First-principles data

When AgNO3 (space group P63/m) is calculated with r2SCAN, the net spin moment is 0.00 μB per atom.
When AcCrReO6 (space group F-43m) is calculated with r2SCAN, the net spin moment is 0.22 μB per atom.